Calculated properties

gaseous ZrI, name: zirconium monoiodide by binary-encounter-Bethe (BEB) theory on Hartree-Fock orbitals with an ωB97M-V threshold (remark: not checked against measurements; Hartree-Fock's electronic state may differ from DFT's; a ground state's spin is unsure) → total electron impact ionisation cross-section at 8 eV 0.508 Å², total electron impact ionisation cross-section at 10 eV 1.51 Å², total electron impact ionisation cross-section at 12 eV 3.32 Å², total electron impact ionisation cross-section at 15 eV 5.80 Å², total electron impact ionisation cross-section at 20 eV 8.51 Å², total electron impact ionisation cross-section at 30 eV 11.0 Å²
gas-phase reaction P(OiPr)3 → PH(OiPr)2 + Me2CO by ωB97M-V//PBE0-D3(BJ) (remark: not checked against measurements) → ΔH‡_298K for a single step 254.4 kJ/mol, ΔG‡ (298 K, 1 bar), one step 257 kJ/mol, ΔG‡ (500 K, 1 bar), one step 258 kJ/mol, ΔG‡ (700 K, 1 bar), one step 258 kJ/mol
polar Pca2_1 Hf0.5Zr0.5O2(001) slab between the (110) faces of two tungsten electrodes shorted together, 8 cation planes thick, ordered alloy, bcc W strained to fit the film, abrupt single-domain model, polarization counted from cubic fluorite, with 1/6 O removed for each outermost cation at its top interface, polarized away from the top interface by LDA on r²SCAN+rVV10 geometries (remark: not checked against measurements; includes any change in the interface's reconstruction) → energy relative to the stoichiometric interface (O2 reference at 0 K, uncorrected) 4.59 eV per O removed
Si28B6P4O75 model of BPSG with three B and two P for every 14 Si, reaction P-O + HF → P-F + H-O of one molecule with one P-O bond, at one 1.57 Å bond picked for a low transition state and for a low product, with the attacked P bonded to 4 O, and the leaving O to 1 P and 1 Si at an angle of 151° to the bond by transition-state theory on r²SCAN+rVV10 (remark: not checked against measurements; the glass is a bond-switching model; other bonds change too; the highest of 2 saddles; the H passes by way of another atom; a higher saddle may lie on the way; no tunnelling or back reaction) → base-10 logarithm of the ZPE-inclusive rate prefactor in s⁻¹ at 25 °C 12.2, log10 of the rate constant in s⁻¹ from the pre-reaction complex at 400 °C 4.3, decadic logarithm of the rate in s⁻¹, normalised per bond, with the dissolved molecules in equilibrium with 1 bar of gas at 400 °C 2.5, base-10 logarithm of the ZPE-inclusive rate prefactor in s⁻¹ at 400 °C 11.9, log10 of the rate constant in s⁻¹ from the pre-reaction complex at 900 °C 7.4, decadic logarithm of the rate in s⁻¹, normalised per bond, with the dissolved molecules in equilibrium with 1 bar of gas at 900 °C 3.7
interstitial H in amorphous InGaZnO4 (cooling rate of 270 × 10¹² K/s) by HSE06 (relaxed in HSE06) (remark: a learned potential made the glass; not checked against measurements; the RPA puts such levels lower in energy; some of its traps are shallow in r2SCAN, and may ionise in a larger cell) → standard deviation over samples of the +1/-1 transition level, between each charge's most stable site 0.24 eV
α-quartz SiO2 in P3221, interstitial K, net spin 1 μB at charge 0 and 0 μB at charge -1, in a metastable form at charge 0 by DD-r²SCAN (remark: one charge is never the lowest (negative U)) → (0/-) acceptor level above the valence band 7.41 eV, (0/-) acceptor level below the conduction band 3.17 eV
3C-SiC (space group F-43m) with 1.56% of the C atoms replaced by P (7.6×10²⁰ cm⁻³), periodic array of neutral dopants, at the undoped r2SCAN lattice, no spin-orbit coupling by HSE06 on r²SCAN geometries (remark: this method missed its lab check) → theoretical ΔEg on doping (host-like band edges) -0.084 eV
gaseous NiCl2(thf)⁺, doublet, in loosely held pieces, cation of: dichloro(tetrahydrofuran)nickel by ωB97X-D3(BJ) (remark: DFT may falsely share the charge between the ion's pieces) → d_min(Ni–Cl) 2.151 Å, r(Ni-O) 4.189 Å
gaseous Zr(iPr)Cl3⁺, doublet, cation of: trichloro(isopropyl)zirconium by ωB97X-D3(BJ) → lowest integrated spin density on a single Cl atom (Hirshfeld partitioning) 0.00, maximum Hirshfeld atomic spin population for Cl 0.04
2,2,6,6-tetramethyl-3,5-heptanedione (enol) adsorbed on Si0.5Ge0.5(100)-(2×1), with one H on each dimer atom, coverage 0.41 per nm², intact by r²SCAN+rVV10 (remark: not checked against measurements; one random arrangement of the alloy; at best metastable, as a reacted form is lower in r2SCAN+rVV10) → adsorbate binding energy Eb (more negative = stronger binding) -0.52 eV
c-silicon, Fe substitutional (FeSi), charge 0, spin 2, about Cs symmetry, nucleus: Fe with 4 Si at 2.39 to 2.44 Å, part of the defect and with the most spin by HSE06 (remark: transition-metal guests' couplings missed their lab check; the orbital term is left out, and may be large) → ⁵⁷Fe hyperfine principal value of smallest magnitude -4.55 MHz, principal value of A(⁵⁷Fe) with the middle absolute value -5.30 MHz, largest-magnitude principal component of A(⁵⁷Fe) -8.44 MHz, core-polarization contribution to the ⁵⁷Fe isotropic hyperfine coupling constant -27.5 MHz
tetragonal rutile tin dioxide, C at an interstitial site (C(i)), in the growth that favours it most, with chemical potentials relative to the elements of 0 eV for C by r²SCAN with HSE06 band edges (remark: a lower state may be missing; not checked against measurements) → formation energy in the +2 charge state with the Fermi level at the valence band maximum -0.26 eV
C in Fd-3m, Ti on C's site, charge -1, spin 1/2, about D2d symmetry, nucleus: C with 4 C at 1.49 to 1.56 Å, 2.57 Å from the atom with the most spin, mean of 8 alike by DD-PBE0 on HSE06 geometries → isotropic ¹³C hyperfine coupling constant 37.8 MHz, axial component b of the carbon-13 hyperfine tensor (A∥ = a + 2b) 1.37 MHz, net spin within the atom's Voronoi cell 0.013 electrons
gas-phase dissociation SiMe2(NH2)2 → SiMe(NH2)2 + CH3 by r²SCAN-D4//ωB97X-D3(BJ) (remark: not checked against measurements) → 0 K bond dissociation energy 3.63 eV
zinc-blende AlAs in F-43m, Sb on Al's site, neutral by PBEsol (partly with r²SCAN force constants) + T-matrix and Boltzmann transport (remark: the same calculation in r2SCAN missed its lab check; from a small supercell, whose images affect the defect strongly) → lattice thermal conductivity at 300 K for a defect concentration of 1 × 10¹⁷ cm⁻³ 69.7 W/(m·K), phonon heat conductivity for 1 × 10¹⁸ defects per cubic centimetre at 300 K 64.3 W/(m·K), phonon thermal conductivity at 300 K and a defect density of 1 × 10¹⁹ cm⁻³ 46.6 W/(m·K), κ_latt(300 K) at a defect concentration of 1×10²⁰ cm⁻³ 20.6 W/(m·K), lattice thermal conductivity at 300 K for a defect concentration of 1 × 10²¹ cm⁻³ 6.00 W/(m·K)
the reaction CH3C(CH3)C(CH3)CH3* → CH3C(CH2)C(CH3)CH3* + H* on Ru(0001) by harmonic transition-state theory on RPBE//rev-vdW-DF2 (remark: the reactant is unbound in this method, so this means little) → 200 °C forward rate constant, log10(k/s⁻¹) 9.7, 300 °C forward rate constant, log10(k/s⁻¹) 10.1, 400 °C forward rate constant, log10(k/s⁻¹) 10.5
Al2O3/SiO2/Si(001), model's 80 Si atoms bonded to four Si in the Si in a stack by PBEsol on HSE06 geometries (remark: atoms' shifts narrowly missed their lab check; one small model of the interface; the frozen core made Si's shifts 12% too large in test molecules) → average initial-state Si 2p core-level binding energy shift with respect to the mean line position within the silicon -0.04 eV, lowest initial-state shift ΔEB of the Si 2p level relative to its mean in the interior of the silicon -0.61 eV, highest initial-state Si 2p XPS chemical shift from the mean peak position inside the silicon 0.31 eV
dissociation of gas-phase ReO3(NH2)⁺ into ReO2(NH2)⁺ and O by ωB97M-V//ωB97X-D3(BJ) (remark: not checked against measurements) → ΔE of dissociation at 0 K 3.78 eV
a 5-layer stack of BN in Ab Bc Ca Bc Ab stacking, sites lettered from the bottom, anions in capitals by r²SCAN+rVV10 → cell parameter a (kept at the isolated-layer value) 2.498 Å, ΔV (top vacuum − bottom vacuum) 0.0 mV, 2D sheet polarization normal to the plane (positive toward the top) 0.000 pC/m
gaseous Rh(EtCp)(CO)2, 10 Pa in 100 Pa of N2 by unimolecular rate theory on CCSD(T)//PBE0-D3(BJ) (remark: the same calculation in ωB97M-V missed its lab check on main-group rates; a ground state's spin is unsure) → log10 of the upper limit to the total single-step unimolecular decomposition rate in s⁻¹ at 100 °C -12.9, log10 of the upper limit to the total single-step unimolecular decomposition rate in s⁻¹ at 200 °C -6.4, log10 of the upper limit to the total single-step unimolecular decomposition rate in s⁻¹ at 300 °C -2.1, log10 of the upper limit to the total single-step unimolecular decomposition rate in s⁻¹ at 400 °C 0.9, T(k_tot,upper = 0.01 s⁻¹) for one-step unimolecular decomposition 300 °C
4H-silicon carbide, defect pair of a F substitutional on C and a Ti substitutional on Si (FC–TiSi), 4H polytype, charge -1, C1 symmetry, atom: the defect's F, with 1 Si and 1 Ti as neighbours by r²SCAN → angle at the fluorine atom between its bonds to Si and Ti 140 deg
the gas-phase dissociative ionization e⁻ + SnH(NH2)2 → SnH(NH2)⁺ + NH2 + 2 e⁻ by r²SCAN-D4//ωB97X-D3(BJ) (remark: not checked against measurements) → Eth (thermochemical, 0 K) 10.01 eV
the first transition state in the aqueous cleavage of the Si-N bond of SiF3-NHSiH3 (a cluster model of silicon nitride) by F⁻, 1 further explicit water, etchant at 1 mol/L, associative path; at this point: Si-F forms by B3LYP-D4/C-PCM → silicon–nitrogen separation along the bond to the leaving group 1.661 Å, modulus of the imaginary frequency ωi 78 cm⁻¹, incipient Si–F bond length 2.857 Å, angle of the bond being formed to the leaving-group bond 66 deg
aqueous conversion of H3PO4 and Si(OH)3(OSiH3) into H2O and Si(OH)2(OSiH3)(OP(O)(OH)2), undissociated molecules at 1 mol/L in pure water, no explicit solvent by r²SCAN-D4/SMD//B3LYP-D4 (remark: checked against only a few measurements) → Gibbs free energy of reaction at 25 °C 9.9 kJ/mol
monoclinic HfO2 in P21/c, Si on Hf's site next to W on Hf's site, charge +2, C1 symmetry, local vibrational mode: the highest of 2, mainly a stretch of O-Si by RPBE at r²SCAN's lattice (remark: its lab check passed, but had no case like this) → harmonic vibrational wavenumber 936 cm⁻¹
KHg2 in Imma, r2SCAN structure, axes a < b < c by PBEsol → G/A (ballistic) across (111) 0.426 ×10¹⁵ S/m²
clean NiAl(110), O atom (in C3NiO3; bonded to C; O-C 1.14 Å) of reacted Ni(CO)4 (split into C3NiO3 (on Al and Ni) and CO (on Ni)), coverage 1.08 per nm² by r²SCAN on r²SCAN+rVV10 geometries (remark: other products may be lower) → O Bader charge (ground state) -1.12 e
reaction chd* → cyclo[CH2CHCHCHCHCH]* + H* on Mo(110) precovered with 10.7 H per nm², 1.12 nm² cell, chd: 1,3-cyclohexadiene by harmonic transition-state theory on rev-vdW-DF2 (remark: this method missed its lab check on clean surfaces' barriers; any barrier to entering the layer is left out; may be too fast, as any rise to the separated fragments isn't counted) → log10(reaction probability per collision from the gas) at 300 °C, site blocking by the layer ignored 0.0
isolated system of one neutral lithium atom and one neutral strontium atom, lowest electronic state found, classical scattering by the repulsive part of the potential, Li striking Sr at rest, by laboratory energy by scalar-relativistic r²SCAN (remark: not checked against measurements) → nuclear stopping cross section at 108 eV 31.5 eV Å², nuclear stopping cross section at 324 eV 45.6 eV Å², nuclear stopping cross section at 1079 eV 61.7 eV Å², nuclear stopping cross section at 3238 eV 66.8 eV Å²
gaseous Si(O)Me2, name: dimethyloxosilicon by CCSD(T)//ωB97X-D3(BJ) (remark: not checked against measurements) → ionisation energy (vertical) 9.98 eV, adiabatic ionization potential 9.57 eV, adiabatic electron affinity 0.36 eV, anion vertical electron detachment energy (VEDE) 1.22 eV
rutile TiO2 in P42/mnm, Al on Ti's site next to a vacancy of O, charge +2, spin 1/2, about C1 symmetry, nucleus: Ti with 6 O at 1.86 to 2.08 Å, 4.31 Å from the atom with the most spin by HSE06 → Nd↑ − Nd↓ in the atom's PAW sphere 0.001 electrons
zincite (zinc oxide), Zn vacancy (VZn), charge -1, spin 1/2, about Cs symmetry, nucleus: Zn with 4 O at 1.96 to 1.98 Å, 4.82 Å from the atom with the most spin, mean of 2 alike by r²SCAN on HSE06 geometries (remark: the isotropic part lacks core polarization) → isotropic hyperfine coupling constant of ⁶⁷Zn -3.45 MHz, Zn-67 anisotropic HFCC A_dip (A∥ = A_iso + 2A_dip) 0.41 MHz